Simulation summary

Compound & Space group & System & Method & Magnetic moment on the Si atom [μ_B] \\
\hline
Co & Fm-3m & solute Si on the (111) surface, unreconstructed, with the B step (close-packed, with a triangular microfacet), on the vicinal (332) surface with terraces 11.3 Å wide, one Si per 7.3 Å of step, with Si attached to the step as an adatom & GGA-PBEsol & 0.1 \\